Computed values

crystal; system; method; remark; result
pyrrole adsorbed on Si(100)-(2×1), with one H on each dimer atom; molecular adsorption, coverage 0.85 nm⁻²; rev-vdW-DF2//r²SCAN+rVV10; not checked against measurements; adsorption energy (negative if bound) -0.28 eV
MgCp2 adsorbed on dried amorphous SiO2, with strained, exposed Si and 1.4 free OH per nm²; molecular adsorption, coverage 0.69 nm⁻²; r²SCAN+rVV10; "this method missed its lab check; partly dissociated, with a bond stretched by over 18%; one small patch, and a learned potential made the glass; the surface is metastable, as it has a lower form; at best metastable, as a reacted form is lower in r2SCAN+rVV10"; adsorption energy (negative if bound) -1.09 eV
C6H6 on CN-precovered Mo(110) (4.5 CN/nm²); A = 1.12 nm²; rev-vdW-DF2; "this method missed its lab check on clean surfaces; the layer rearranges into a higher form than its reference, and a lower one may exist"; "adsorption energy (negative if bound) -1.82 eV; change in adsorption energy from the clean surface (positive if weaker) 0.70 eV"
acetic acid adsorbed on fluorinated β-Ga2O3(010), with 2.9 terminal F and 8.7 bridging F per nm²; molecular adsorption, coverage 0.73 nm⁻²; r²SCAN+rVV10; "not checked against measurements; the surface is metastable, as it has a lower form"; adsorption energy (negative if bound) -1.89 eV
O3 adsorbed on Rh(111) precovered with 6.0 Cl per nm²; 1.01 nm² cell; RPBE//rev-vdW-DF2; "the same calculation in rev-vdW-DF2 missed its lab check on clean surfaces; an adsorbed state may be short-lived; it may split as it lands"; adsorption energy (negative if bound) -1.16 eV
MoOCl4 adsorbed on the bare (111) facet of Cu; molecular adsorption, coverage 1.14 nm⁻²; rev-vdW-DF2; "the same calculation in r2SCAN+rVV10 missed its lab check; at best metastable, as a reacted form is lower in r2SCAN+rVV10"; adsorption energy (negative if bound) -2.32 eV
atomic N adsorbed on amorphous Al2O3 with 7.2 OH per nm²; coverage 0.90 per nm²; rev-vdW-DF2//r²SCAN+rVV10; "not checked against measurements; one small patch, and a learned potential made the glass; the surface is metastable, as it has a lower form; at best metastable, as a reacted form is lower in r2SCAN+rVV10; a bond of the surface opens"; "adsorption energy (negative if bound) -1.34 eV; adsorption energy (against half a free N2 molecule) 3.81 eV"
HCHO adsorbed on bare monoclinic HfO2(-111); coverage 0.76 per nm², intact; RPBE-D3//r²SCAN+rVV10; a bond of the surface opens; adsorption energy (negative if bound) -1.40 eV
CH3 on EtCp-precovered Ru(0001) (1.3 EtCp/nm²); A = 1.59 nm²; RPBE//rev-vdW-DF2; the same calculation in rev-vdW-DF2 missed its lab check on clean surfaces; adsorption energy (negative if bound) -1.64 eV
HMe-amd adsorbed on Co(0001); HMe-amd: N,N'-dimethylacetamidine; RPBE//rev-vdW-DF2; the same calculation in rev-vdW-DF2 missed its lab check; "adsorption energy (negative if bound) 0.25 eV; formation energy (against CH4(g), NH3(g) and H2(g)) 5.57 eV"
CF2 on fluorinated anatase TiO2(101) (5.2 terminal and 5.2 bridging F per nm²); molecular adsorption, coverage 0.86 nm⁻²; r²SCAN+rVV10; "not checked against measurements; at best metastable, as a reacted form is lower in r2SCAN+rVV10"; adsorption energy (negative if bound) -0.31 eV
Hf(OMe)4 adsorbed on β-Si3N4(0001) with 6.0 NH2 and 6.0 NH per nm²; molecular adsorption, coverage 0.67 nm⁻²; rev-vdW-DF2//r²SCAN+rVV10; "not checked against measurements; counts from the monomer, though the vapour can be largely dimers"; adsorption energy (negative if bound) -1.01 eV
CF4 on fluorinated monoclinic ZrO2(-111) with 18.0 F/nm²; molecular adsorption, coverage 0.75 nm⁻²; r²SCAN+rVV10; "not checked against measurements; the surface is metastable, as it has a lower form"; adsorption energy (negative if bound) -0.31 eV
MeOH adsorbed on bare TiN(111), ending in Ti; molecular adsorption, coverage 1.08 nm⁻²; RPBE; "the same calculation in r2SCAN+rVV10 missed its lab check; the slab's magnetism is unchecked; at best metastable, as a reacted form is lower in r2SCAN+rVV10"; adsorption energy (negative if bound) -0.38 eV
AlH3(N(CH3)3) adsorbed on Al/Rh-terminated RhAl(110); -; r²SCAN+rVV10//rev-vdW-DF2; the same calculation in rev-vdW-DF2 missed its lab check; "adsorption energy (negative if bound) -3.62 eV; formation energy (against Al(s), CH4(g), NH3(g) and H2(g)) -0.70 eV"
AlH(CH3)I/Al3Sc(111) with mixed Al/Sc termination; -; optB88-vdW//rev-vdW-DF2; "the same calculation in rev-vdW-DF2 missed its lab check; some starts fell apart, so it may be short-lived"; "adsorption energy (negative if bound) -1.91 eV; formation energy (against Al(s), CH4(g), HI(g) and H2(g)) -2.01 eV"
SiF3I(ads) on IrSi(011) (b < a < c setting) with outermost Si layer; -; optB88-vdW//rev-vdW-DF2; the same calculation in rev-vdW-DF2 missed its lab check; "adsorption energy (negative if bound) -0.51 eV; formation energy (against HF(g), SiH4(g), HI(g) and H2(g)) -5.11 eV"